Calculated properties

## one Ne atom on free-standing pristine monolayer 1H-MoS2, at the transition state for passing through
HSE06-D3(BJ) on r2SCAN+rVV10 geometries results
theoretical Γ–Γ electronic gap with 81 membrane atoms per supercell: 1.35 eV

## one H2 molecule on free-standing monolayer h-BN with a divacancy, dissociated and chemisorbed
HSE06-D3(BJ) on r2SCAN+rVV10 geometries results
remark: bonds of the sheet break open; one such state, which may not be the lowest
theoretical Γ–Γ electronic gap with 70 membrane atoms per supercell: 3.71 eV